Calculated properties

Crystal; Space group; Functional; Result
W2IrRh; I4/mmm; PBEsol; room-temperature resistivity 7.5 uOhm cm
Nb₄Au; Fmmm; PET-OMAD-S (machine-learned potential); V/N 17.3 A^3/atom